Computed values

Compound & Case & Theory & Remark & In 1s BE shift (initial state only) vs. mean In BE of the defect-free film [eV] & Change in the atom's initial-state In 1s binding energy on introducing the defect [eV] \\
\hline
InGaZnO$_{4}$ (amorphous) & In atom (bonded to 5 O; 3.60 Å from the defect) at an O vacancy holding two H (charge +2; as one H on metal and a hydroxyl; the missing O was bonded to 1 In and 2 Ga; nearest metals Ga at 1.9 Å, Ga at 2.1 Å, In at 2.3 Å, Zn at 2.9 Å and Zn at 3.1 Å) & r2SCAN meta-GGA & not checked against measurements; a learned potential made the glass; includes a lasting rearrangement of the glass; without the cell's charged background, about 0.2 eV higher per unit of positive charge; with the core hole its sign may differ & 0.26 & -0.25 \\